Calculated properties

Task: estimate the EAM (force field) result for TiFeCo2 (space group Fm-3m, cubic).
Answer: elastic Debye temperature 394.3 K

Task: estimate the r2SCAN+D3(BJ) result for TeSe (space group C2, monoclinic).
Answer: elastic Debye temperature 160.2 K

Q: What does GGA-PBEsol give for Cu2GaAlO4 (space group Pnnm)?
A: The elastic Debye temperature is 537.3 K.

Q: What does MACE-MPA-0 (machine-learned potential) give for GaScIn2O6 (space group R3)?
A: The elastic Debye temperature is 484.0 K.

Task: estimate the PET-OMat-S (machine-learned potential) result for CuAu-ordered Ga2SbAs (space group P-4m2, tetragonal).
Answer: elastic Debye temperature 279.0 K

Q: What does GGA-PBEsol give for PdNiSi2 (space group Pmn21, orthorhombic)?
A: The elastic Debye temperature is 446.2 K.

Q: What does GGA-PBE give for Cd2SeS (space group P-4m2, tetragonal)?
A: The elastic Debye temperature is 191.1 K.

Q: What does MACE-MPA-0 (machine-learned potential) give for CaZnMn4Se8 (space group F-43m, cubic) (remark: not the ground state)?
A: The elastic Debye temperature is 168.9 K.

Task: estimate the MACE-MPA-0 (machine-learned potential) result for 3C-SiC (space group F-43m, cubic).
Answer: elastic Debye temperature 1064 K
Measurements on it find a Debye temperature of 1200 K (3C, quoted as acoustic-phonon Debye temperature, approximate).

Q: What does GGA-PBE give for La2YScO6 (space group Pm, monoclinic)?
A: The elastic Debye temperature is 327.4 K.

Task: estimate the GGA-PBEsol result for InGa2AlO6 (space group R3, rhombohedral).
Answer: elastic Debye temperature 598.8 K

Q: What does r²SCAN give for Li2MgHg (space group P4/mmm, tetragonal)?
A: The elastic Debye temperature is 237.8 K.

Q: What does GGA-PBEsol give for CsRbK2Nb4O12 (space group I4/mmm, tetragonal)?
A: The elastic Debye temperature is 653.0 K.

Q: What does SevenNet-0 (machine-learned potential) give for 3C-GeC?
A: The elastic Debye temperature is 587.2 K.

Q: What does PET-OMAD-S (machine-learned potential) give for Ba3Pb7Ge2 (space group C2/m)?
A: The elastic Debye temperature is 129.0 K.

Task: estimate the SevenNet-0 (machine-learned potential) result for Mg3CoSi2O8 (space group Pmc21, orthorhombic).
Answer: elastic Debye temperature 594.6 K

Q: What does PET-OMat-S (machine-learned potential) give for ZrWO4 (space group Pc, monoclinic)?
A: The elastic Debye temperature is 506.2 K.

Q: What does MACE-MPA-0 (machine-learned potential) give for CaMgSiCO6 (space group R3)?
A: The elastic Debye temperature is 489.2 K.

Q: What does GGA-PBE give for MgZn3Sn2O8 (space group R-3m, rhombohedral)?
A: The elastic Debye temperature is 434.8 K.

Task: estimate the PET-OMat-S (machine-learned potential) result for Cs7K5In2As6 (space group Pm, monoclinic).
Answer: elastic Debye temperature 108.0 K

Q: What does GGA-PBEsol give for MgInAlO4 (space group R3m, rhombohedral)?
A: The elastic Debye temperature is 554.1 K.

Task: estimate the r²SCAN result for SnPbSi2Ge4 (space group Cm, monoclinic).
Answer: elastic Debye temperature 311.6 K

Task: estimate the PET-OMat-S (machine-learned potential) result for AlInN2 (space group P-4m2, tetragonal).
Answer: elastic Debye temperature 544.0 K

Task: estimate the GGA-PBE result for K4SeS (space group P4/mmm, tetragonal).
Answer: elastic Debye temperature 210.8 K

Task: estimate the GGA-PBE result for Yb4SO3 (space group Pm-3m, cubic) (remark: doubtful).
Answer: elastic Debye temperature 349.2 K

Q: What does MACE-MPA-0 (machine-learned potential) give for GeSn2N4 (space group P21/m, monoclinic)?
A: The elastic Debye temperature is 335.8 K.

Task: estimate the GGA-PBEsol result for ScCu2InO4 (space group C2/m, monoclinic).
Answer: elastic Debye temperature 376.5 K

Task: estimate the EAM (force field) result for L10 PdPt.
Answer: elastic Debye temperature 266.4 K

Q: What does PET-MAD-S 1.6 (machine-learned potential) give for SnPbSi6C4Ge4 (space group Pm, monoclinic)?
A: The elastic Debye temperature is 423.8 K.

Q: What does GFN1-xTB (tight binding) give for CuAu-ordered Ga2AsP?
A: The elastic Debye temperature is 313.5 K.

Q: What does PET-OMat-S (machine-learned potential) give for Ir3PtAg4 (space group P-6m2, hexagonal)?
A: The elastic Debye temperature is 262.7 K.

Q: What does GGA-PBEsol give for In3GaP2Sb2 (space group Fmm2) (remark: doubtful)?
A: The elastic Debye temperature is 245.9 K.